First-principles data

| formula | system | theory | remark | mean Pb–host bond length with Pb in the top atomic layer [Å] | average Pb–host bond length for Pb in the second atomic layer [Å] | mean Pb–host bond length d_avg at a site in the third atomic layer [Å] | mean Pb–host nearest-neighbor distance in the fourth atomic layer [Å] | average Pb–host bond length for Pb in the sixth atomic layer [Å] |
|---|---|---|---|---|---|---|---|---|
| Cl-covered Ge(110) | neutral Pb atom on Ge's site, 1.36 nm² cell | r2SCAN+rVV10 | includes the strain of a crowded layer | 2.68 | 2.67 | 2.65 | 2.64 | 2.63 |